Computed values

DFT-HSE06 run on AsCeOPd (P4/nmm) finished: largest magnitude of the magnetisation integrated over one Ce-centred atomic sphere = 0.91 μ_B
DFT-r2SCAN run on Ca₅Ga₂Sn₅ (C2/m) finished: heat of formation = -0.58 eV per atom
DFT-r2SCAN run on Ca₃Pd₈Sb (R3m) finished: ρλ product along the least favorable axis = 28.9 ×10⁻¹⁶ Ω m²
DFT-r2SCAN run on La₃Ru₂Zn (P4/mmm) finished: 3d orbital population per Zn atom (occupied states) = 10, occupied Zn 3d band center relative to the Fermi level = -7.48 eV
DFT-r2SCAN run on Fe₂Pd₆V (C2/m) finished: heat of formation = -0.19 eV per atom
r2SCAN shifted to the HSE06 gap+SOC run on SrIrIO6 (P312) finished: computed absorption onset energy minus bandgap = 0.17 eV, direct-transition absorption onset at α = 10 × 10⁴ cm⁻¹ = 2.29 eV, absorption coefficient at 589 nm from direct transitions = 0.00 per μm, ideal solar cell efficiency for a 0.5 μm thick absorber with direct absorption only = 17.1 %
DFT-r2SCAN run on AgAlGa₃ (Pmma) finished: mean atoms-in-molecules (AIM) basin volume for Ag = 19.4 Å3, mean atoms-in-molecules (AIM) basin volume for Ga = 19.3 Å3, mean atoms-in-molecules (AIM) basin volume for Al = 12.7 Å3
r2SCAN+U run on O₇Sr₃TaTi (Imm2) finished: Ti spin moment magnitude (with SOC) = 0.45 μ_B, net spin magnetisation including spin-orbit coupling = 0.72 μB per formula unit
DFT-r2SCAN run on FeRuV₂ (P4/mmm) finished: avg. Bader charge (V) = 0.94 e, avg. Bader charge (Fe) = -0.69 e, avg. Bader charge (Ru) = -1.20 e
DFT-r2SCAN run on Ba₂LaO₆Pt (Fm3̄m) finished: average spin moment ms per Pt site including the moments it induces = 0.99 μ_B
DFT-r2SCAN run on Pd₃PtSi₄Sr₂ (P4̄m2) finished: orbital-resolved DOS at EF for Sr 4d (eV⁻¹ per Sr atom) = 0.42, orbital-resolved DOS at EF for Pd 4d (eV⁻¹ per Pd atom) = 0.23, orbital-resolved DOS at EF for Pt 5d (eV⁻¹ per Pt atom) = 0.42, orbital-resolved DOS at EF for Si 3p (eV⁻¹ per Si atom) = 0.46
DFT-r2SCAN run on MoPt₂ (Cmcm) finished: DOS at EF with SOC = 0.47 per eV per atom